First-principles data

TiN(111), with a full layer of NH in the places of the next N, Ti atom (in C9H21O3Ti; bonded to 3 O, and to N of the surface) of the adsorbed product of the step N-H* + Ti(OiPr)4 → N-Ti(OiPr)3* + iPrOH, coverage 1.08 per nm²
functional: PBEsol ΔSCF on r²SCAN+rVV10 geometries
remark: its lab check passed, but had no case like this; an idealized termination; its calibration, in a metal, may not carry over; the product may have lower forms; less sure for a transition metal in a compound
Ti 2p3/2 core-level binding energy relative to E_F (calibrated against one experimental peak): 455.94 eV

bare rutile SnO2(110), ordered monolayer of the phosphonic acid C12H24F3O3P (R-PO(OH)2 → RPO3H* + H*, R = 12,12,12-trifluorododecyl, H* on a surface anion)
functional: rev-vdW-DF2
remark: not checked against measurements; sensitive to the slab's thickness; a small difference, which magnifies errors; at one density or more, not every molecule is bonded to the surface; at one density or more, a proton has passed between the heads, so the equation gives their average form
differential reaction energy per molecule from 3.11 to 4.66 molecules/nm² (negative = favorable): -1.9 eV

4H-carborundum [P63mc], substitutional chlorine impurity at the carbon site, 4H polytype, hexagonal (h) C site, neutral, 1 unpaired electron, 1e20 defects/cm³
functional: HSE06 (partly with r²SCAN force constants) + T-matrix and Boltzmann transport
remark: the same calculation in r2SCAN missed its lab check; leaves out scattering by the defect's spin or reorientation; from a small supercell, whose images affect the defect strongly
⟨τ_ph-def⁻¹⟩ at 2 THz: 0.19 ns⁻¹
⟨τ_ph-def⁻¹⟩ at 3 THz: 1.3 ns⁻¹
⟨τ_ph-def⁻¹⟩ at 4 THz: 5.6 ns⁻¹
⟨τ_ph-def⁻¹⟩ at 6 THz: 120 ns⁻¹
⟨τ_ph-def⁻¹⟩ at 8 THz: 170 ns⁻¹
⟨τ_ph-def⁻¹⟩ at 12 THz: 110 ns⁻¹

Aurivillius-phase SrBi2Ta2O9 [Cmc21], interstitial Mn
functional: r2SCAN
Bader charge on Mn for defect charge state q = +1: 1.40 e

As dangling-bond defect (two Ga back bonds) in the near-interface region of the Al2O3/GaAs(001) stack with As-terminated GaAs, 0.7 Å into the GaAs from interface 1, the upper As-terminated (001) face of GaAs against Al2O3, total charge 0, reaction: As-H → H in one of that atom's back bonds
functional: HISS
remark: one path at one site in one model; the bonds that change differ from those named; not checked against measurements
forward activation energy: 1.71 eV

AsGaIn≡As• defect near the interface of Al2O3 on As-ended In0.5Ga0.5As(001), 1.4 Å into the In0.5Ga0.5As from interface 2, the lower As-terminated (001) face of In0.5Ga0.5As against Al2O3, total charge 0, reaction: As-H + HF → As-F + H2
functional: r²SCAN+rVV10
remark: one path at one site in one model; not checked against measurements
asymptotic reaction energy (separated reactants to separated products): 0.15 eV

extra Ba atom in porous organosilicate glass (SiCOH) with two methyl groups to three Si, charge 0, mean over cells' lowest sites
functional: r2SCAN
remark: the glass is a bond-switching model
net atomic charge of Ba from Bader analysis: 1.66 e
net spin moment: 0.0 μ_B

a-In-Zn-O (In:Zn = 2:1) containing an H_i defect, 168-atom sample no. 8
functional: HSE06 (relaxed in HSE06) + transition-state theory with r²SCAN prefactors
remark: a learned potential made the glass; the activation energy is too high, to judge by measurements; corrected for the glass's own relaxation
log10 of the defect diffusivity in cm²/s, charge +1, 100 °C: -17.1
log10 of the defect diffusivity in cm²/s, charge +1, 200 °C: -13.6
log10 of the defect diffusivity in cm²/s, charge +1, 300 °C: -11.4
log10 of the defect diffusivity in cm²/s, charge +1, 400 °C: -9.8

O vacancy with 2 added H atoms near the amorphous HfO2/amorphous Al2O3 interface, 0.1 Å into the amorphous Al2O3 from interface 1
functional: HISS
remark: one site in one model; includes a wider rearrangement of the stack; not checked against measurements
passivation energy gain relative to 2 free H atoms (positive = bound), for charge +1 both with and without the added atoms: 4.07 eV
passivation energy gain relative to 2 free H atoms (positive = bound), for charge 0 both with and without the added atoms: 5.97 eV
E_b relative to 2 free H atoms (positive if bound), E_F at the CBM of a-HfO2: 5.97 eV

Ta [Im-3m], kink in the step along [001] on the (110) surface, unreconstructed, from the vicinal (14 7 -1) surface with kinks 11.5 Å apart and terraces 7.0 Å wide
functional: LDA on rescaled PBEsol geometries
remark: the same calculation in r2SCAN+rVV10 missed its lab check
E_kink: 271 meV
mean thermal kink spacing x_0 (independent-kink estimate, 25 °C): 6400 nm
mean thermal kink spacing x_0 (independent-kink estimate, 200 °C): 130 nm
mean thermal kink spacing x_0 (independent-kink estimate, 400 °C): 18 nm

amorphous Ta3N5, reaction Ta-N + NH3 → Ta-NH2 + H-N of one molecule with one Ta-N bond, at one 1.97 Å bond picked for a low transition state, with the attacked Ta bonded to 5 N, and the leaving N to 3 Ta at angles of 100° and 135° to the bond
functional: transition-state theory on r²SCAN+rVV10
remark: not checked against measurements; a learned potential made the glass; other bonds change too; may be several orders of magnitude too high; the search is unsure in glasses with a metal; includes the molecule's move from another atom, where it may react more easily; the attacked bond doesn't fully break; no tunnelling or back reaction
log10 of the rate constant in s⁻¹ from the pre-reaction complex at 25 °C: 6.3

InGaZnO4 (indium gallium zinc oxide) [P2/m], defect pair of a missing gallium atom and a zinc-on-gallium antisite defect, with its cations ordered, net spin 4 μB at charge +2 and 3 μB at charge +1
functional: HSE06
remark: the same atoms are lower as another defect
ΔQ (+2/+1): 2.58 amu^½ Å
maximum displacement of any atom between the q = +2 and q = +1 geometries: 0.14 Å

amorphous indium zinc oxide with an atomic In:Zn ratio of 1:2, O atom (bonded to 4 Zn; 3.21 Å from the defect) at an O vacancy holding one H (charge +1; as H on metal; the missing O was bonded to 4 Zn; nearest metals Zn at 1.9 Å, Zn at 1.9 Å, Zn at 2.4 Å, Zn at 3.1 Å and Zn at 3.2 Å)
functional: HSE06 on r²SCAN geometries
remark: such values missed their lab check; a learned potential made the glass; the sign means little, as η is near 1
C_Q (e²qQ/h) of ¹⁷O: 2.19 MHz

otherwise H-covered Si(001)-2×1, reaction C3H7* → H* + C3H6(g) (β-hydride elimination; the group's β H atom goes to the Si atom that bore the alkyl) at the two atoms of one dimer (Si-C3H7 and Si-H), 2.36 nm² cell
functional: transition-state theory on HSE06-D3(BJ)//r²SCAN+rVV10
remark: not checked against measurements
log₁₀ k at 400 °C (barrier crossing, k in s⁻¹): -10.1
log₁₀ k at 600 °C (barrier crossing, k in s⁻¹): -4.6
log₁₀ k at 800 °C (barrier crossing, k in s⁻¹): -1.2
log₁₀ k at 1000 °C (barrier crossing, k in s⁻¹): 1.2

gaseous MoCp, name: (cyclopentadienyl)molybdenum
functional: B2GP-PLYP-D3(BJ)//ωB97X-D3(BJ)
remark: this method's mean absolute error is over its lab check's limit
electron affinity (adiabatic): 0.95 eV

AlCl3 adsorbed on Al-terminated Al3Ta(110) precovered with 15.1 F per nm², 1.4 nm² cell
functional: r²SCAN+rVV10//rev-vdW-DF2
remark: the same calculation in rev-vdW-DF2 missed its lab check on clean surfaces; the surface itself rearranges; the layer rearranges into a lower form than its reference; it may split as it lands; the search may have missed a lower arrangement of the layer; may include a further rebuilding of the surface
adsorption energy, with more negative values meaning stronger binding: -1.61 eV